compound  case  method  remark  ¹⁷O quadrupolar coupling constant C_Q [MHz]
amorphous In-Zn-O with In:Zn = 5:1  O atom (bonded to 3 In and 1 Zn; to 4 In and 1 Zn without the defect; 2.93 Å from the defect) at interstitial H (charge -1; as a hydroxyl; nearest metals Zn at 2.4 Å, Zn at 2.5 Å, In at 2.7 Å, In at 2.7 Å and In at 3.5 Å)  LAK on r2SCAN geometries  such values missed their lab check; a learned potential made the glass; it may ionize in a larger cell; metals trap two of the electrons, and in HSE06 such forms are almost never as stable as charge +1; includes a lasting rearrangement of the glass; the sign means little, as η is near 1  -1.16